First-principles data

Formula & Space group & Case & Functional & Remark & Surface formation energy [J m-2] \\
\hline
monoclinic Ga$_{2}$Pt$_{7}$Ba$_{3}$ & C2/m & (1 0 0) face, 4.6 Å film & DFT (PBEsol) & - & 1.05 \\
ScAgGa & Immm & (100) surface, 8.9 Å film & vdW-DF2 & doubtful: it includes the strain energy of another functional's geometry & 0.89 \\
hexagonal MoWZn$_{2}$N$_{4}$ & P$\bar{6}$m2 & (11$\bar{2}$0) face, 4.3 Å film & r2SCAN+SOC & doubtful: it includes the strain energy of another functional's geometry & 2.59 \\
trigonal InAuNi$_{2}$Sb & P3m1 & (11$\bar{2}$0) face, 6.3 Å film & DFT (LDA) & doubtful: it includes the strain energy of another functional's geometry & 1.40 \\
orthorhombic CuCo$_{6}$Ti$_{5}$ & Immm & (0 0 1) face, 6.0 Å film & PET-OMat-S (machine-learned potential) & - & 2.08 \\
hexagonal In$_{3}$Ag$_{2}$RhLa$_{3}$ & P$\bar{6}$2m & (10$\bar{1}$0) face, 19.5 Å film & DFT (PBEsol) & - & 0.96 \\
tetragonal Al$_{4}$Cu$_{3}$Co & P4/mmm & (1 1 0) face, 8.2 Å film & DFT (PBEsol) & - & 1.43 \\
Ni3Ge & I4/mmm & (100) surface, 9.0 Å film & WC & doubtful: it includes the strain energy of another functional's geometry & 2.09 \\
orthorhombic AgNa$_{2}$Cl$_{3}$ & Immm & (0 1 0) face, 11.1 Å film & DFT (r2SCAN) & - & 0.20 \\
orthorhombic MnZrP & Pnma & (0 1 0) face, 5.4 Å film & hybrid DFT (HSE06) & doubtful: it includes the strain energy of another functional's geometry & 1.79 \\
rhombohedral Al$_{4}$Cu$_{2}$Co & R$\bar{3}$m & (11$\bar{2}$0) face, 5.5 Å film & EAM (force field) & - & 1.41 \\
Sc8C2O & C2/m & (110) surface, 5.6 Å film & SevenNet-0 (machine-learned potential) & - & 1.32 \\
triclinic CuMg$_{2}$As$_{2}$O$_{8}$ & P$\bar{1}$ & (0 0 1) face, 6.2 Å film & DFT (PBEsol) & - & 0.42 \\
monoclinic Ga$_{6}$P$_{2}$As$_{3}$Sb & Cm & (0 1 0) face, 17.9 Å film & DFT (PBEsol) & - & 0.63 \\
monoclinic potassium cyanide & Cc & (0 1 0) face, 10.9 Å film & DFT (PBEsol) & - & 0.19 \\
PdAg2 & I4/mmm & (001) surface, 11.8 Å film & r2SCAN+SOC & - & 1.06 \\
cubic BiAgSr & F$\bar{4}$3m & (1 1 0) face, 12.5 Å film & hybrid DFT (HSE06) & doubtful: it includes the strain energy of another functional's geometry & 0.46 \\
hexagonal In$_{2}$AuLa$_{3}$Mg$_{3}$ & P$\bar{6}$2m & (10$\bar{1}$0) face, 13.3 Å film & DFT (r2SCAN) & - & 1.06 \\
tetragonal NbFeGe$_{2}$ & P4/nmm & (1 0 0) face, 3.6 Å film & hybrid DFT (HSE06) & doubtful: it includes the strain energy of another functional's geometry & 1.78 \\
monoclinic Ni$_{6}$RhZr$_{2}$ & C2/m & (0 0 1) face, 18.0 Å film & SevenNet-l3i5 (machine-learned potential) & - & 1.61 \\
Fe3B2 & P4/mbm & (101) surface, 6.3 Å film & hybrid DFT (HSE06) & doubtful: it includes the strain energy of another functional's geometry & 3.09 \\
rhombohedral Ga$_{2}$Zn$_{2}$Ca$_{2}$Sr & R$\bar{3}$m & (11$\bar{2}$0) face, 9.0 Å film & DFT (PBEsol) & - & 0.91 \\
hexagonal CuAuZr & P$\bar{6}$m2 & (11$\bar{2}$0) face, 11.2 Å film & HISS & doubtful: it includes the strain energy of another functional's geometry & 1.98 \\
hexagonal AlCo$_{3}$Nb$_{2}$ & P6$_{3}$/mmc & (10$\bar{1}$0) face, 4.2 Å film & hybrid DFT (HSE06) & doubtful: it includes the strain energy of another functional's geometry & 2.82 \\
tetragonal AgPt$_{5}$ & P4/mmm & (1 1 0) face, 7.8 Å film & EAM (force field) & - & 2.02 \\
rhombohedral LaCaAsSe & R3m & (11$\bar{2}$0) face, 6.4 Å film & hybrid DFT (HSE06) & - & 1.07 \\
Co3Pt4Cu & P4/mmm & (110) surface, 3.8 Å film & r2SCAN+rVV10 & doubtful: it includes the strain energy of another functional's geometry & 2.49 \\
rhombohedral Sc$_{2}$MgO & R3m & (11$\bar{2}$0) face, 4.8 Å film & r2SCAN+D3(BJ) & - & 1.43 \\
cubic V$_{4}$SbSe$_{8}$ & F$\bar{4}$3m & (0 0 1) face, 5.1 Å film & hybrid DFT (HSE06) & doubtful: it includes the strain energy of another functional's geometry & 0.11 \\
Ti2Ta2Zn & Fmmm & (001) surface, 11.0 Å film & SOGGA & doubtful: it includes the strain energy of another functional's geometry & 2.54 \\
CoSb2-type rhodium diphosphide & - & (1 0 0) face, 15.8 Å film & rev-vdW-DF2 & doubtful: it includes the strain energy of another functional's geometry & 1.37 \\
monoclinic VB$_{3}$ & C2/m & (0 0 1) face, 11.0 Å film & DFT (PBEsol) & - & 3.91 \\